Computed values

crystal	space group	case	functional	distance from Se to its nearest atom (in the bulk, charge +1) [Å]	Löwdin charge of Se (in the bulk, charge +1) [e]	Hirshfeld moment of Se (in the bulk, charge +1) [μB]
Si	Fd-3m	selenium replacing silicon at the Shockley partial of 90° character, Burgers vector 1/6⟨112⟩, line along ⟨110⟩, glide plane (111), core structure: glide set, with the single-period reconstruction, one defect per 15.4 Å of line	r2SCAN	2.54	0.04	0.05